Computed values

r²SCAN gives Ca5Ga6O14 (Cmc21, No. 36) (remark: signs depend on the cell's orientation) a nonlinear optical coefficient d32 of 0.07 pm/V, a nonlinear optical coefficient d31 of -0.05 pm/V and a nonlinear optical coefficient d33 of -0.05 pm/V.